Simulation summary

beta-Si3N4 (space group P6_3/m), iron replacing silicon (Fe_Si) by DD-RSH-CAM => distance from the Fe atom to its nearest neighbour, N (charge +2) 1.86 Å, displacement of the Fe atom from the lattice site (charge +2) 0.08 Å, distance from the Fe atom to its nearest neighbour, N (charge +1) 1.86 Å, displacement of the Fe atom from the lattice site (charge +1) 0.10 Å, distance from the Fe atom to its nearest neighbour, N (charge 0) 1.88 Å, displacement of the Fe atom from the lattice site (charge 0) 0.09 Å
monoclinic ScAl7N8 (space group Cm), iron replacing aluminum (Fe_Al), ordered alloy, Wyckoff position 2a, coordinated by 4 N at an average distance of 1.91 Å by r²SCAN => distance from the Fe atom to its nearest neighbour, N (charge +3) 1.75 Å, displacement of the Fe atom from the lattice site (charge +3) 0.02 Å, distance from the Fe atom to its nearest neighbour, N (charge +2) 1.81 Å, displacement of the Fe atom from the lattice site (charge +2) 0.03 Å, distance from the Fe atom to its nearest neighbour, N (charge +1) 1.85 Å, displacement of the Fe atom from the lattice site (charge +1) 0.00 Å